Computed values

With HSE06, we obtain for Na4CsI5 in Immm a theoretical band gap of 4.36 eV.

With LDA, we obtain for MoV in Cmmm (in the unit cell of VAl) a density of states within about 0.2 eV of the Fermi energy of 0.907 states/eV per atom and a mean Fermi speed of 5.219 10⁵ m/s.